Compound, System, Theory, Remark, Lower principal in-plane strain from the bulk's lattice (positive if tensile) [%], Higher principal in-plane strain from the bulk's lattice (positive if tensile) [%], Energy gained by relaxing the in-plane lattice [meV per cation]
"free-standing HfO₂ slab (parent phase: monoclinic P21/c, orientation: (111), cation layers: 5)", "in-plane lattice relaxed, with areas as cut, bare", r2SCAN+rVV10, not checked against measurements, -2.36, 0.17, 19.2
free-standing (001) slab of polar orthorhombic (Pca21) Hf₀.₅Zr₀.₅O₂ with 2 cation layers, "polar axis c, Hf and Zr in alternate planes, in-plane lattice relaxed, with areas as cut, bare, faces named by its polarization as cut", r2SCAN+rVV10, "not checked against measurements; the film left that phase as it relaxed, and what it became depends on the search", -10.33, 8.21, 498.5
a free-standing (011) film of 8 cation layers cut from polar orthorhombic (Pca21) ZrO2, "polar axis c, in-plane lattice relaxed, with areas as cut, bare, faces named by its polarization as cut", r2SCAN+rVV10, "not checked against measurements; the film left that phase as it relaxed, and what it became depends on the search", -5.16, 2.67, 87.8